DFT results

| Compound | Space group | System | Functional | Remark | Substitution energy E_sub [eV] |
|---|---|---|---|---|---|
| Ti3Ir4In | P4/mmm, no. 123 | Pb_In, 1 out of 4 | DFT (PBEsol) | - | 1.3 |
| zinc-blende AlAs | F-43m | Bi substituting for As, 1 in 27 | DFT (PBEsol) | - | 1.5 |
| rubidium metaphosphate | P2_1/c, no. 14 | Cs_Rb, 1 out of 8 | PET-OMat-S (machine-learned potential) | doubtful: the cell isn't fully relaxed | 0.0 |
| Ba2ZnO3 | C2/c, no. 15 | Si_O (site 1 of 4), 1 out of 12 | DFT (PBEsol) | - | 5.7 |
| rocksalt hafnium carbide | - | Rh_Hf, 1 out of 16 | DFT (r2SCAN) | - | 4.6 |
| BaAu3Si | P21/m | Sn substituting for Si, 1 in 6 | r²SCAN+SOC | doubtful: it includes the strain energy of another functional's geometry | 0.2 |
| La7Zr | Fm-3m, no. 225 | Ca_La (next to 12 La), 1 out of 28 | PET-OMAD-S (machine-learned potential) | - | 0.2 |
| V2Ru3Ir3 | P-6m2 | Au substituting for Ir, 1 in 9 | optB88-vdW | doubtful: it includes the strain energy of another functional's geometry | 1.1 |
| Pt8In2P | Cmmm, no. 65 | Sn_In, 1 out of 6 | hybrid DFT (HSE06) | doubtful: it includes the strain energy of another functional's geometry | -0.1 |
| Mo2Ir5Pt | Amm2, no. 38 | W_Mo (site 2 of 2), 1 out of 8 | DFT (PBEsol) | - | 0.0 |
| ScSbSe2Te | P1, no. 1 | As_Te (next to 2 Sb and 1 Sc), 1 out of 6 | r²SCAN+D3(BJ)-ATM | - | 1.0 |
| Sc2S2Se | Immm, no. 71 | Y_Sc, 1 out of 18 | DFT-LDA | doubtful: it includes the strain energy of another functional's geometry | -0.1 |
| Sr2Ti2AsSbOF2 | I4mm | S substituting for O, 1 in 4 | DFT (r2SCAN) | - | 3.5 |
| Zr2Sn2S3Se5 | P3m1 | As substituting for Se (site 2 of 5), 1 in 20 | optB86b-vdW | doubtful: it includes the strain energy of another functional's geometry | 1.9 |
| BaAg2SiSTe3 | P1, no. 1 | P_S, 1 out of 4 | hybrid DFT (HSE06) | doubtful: it includes the strain energy of another functional's geometry | 1.9 |
| BeTe | F-43m | S substituting for Te, 1 in 27 | DFT (r2SCAN) | - | -0.9 |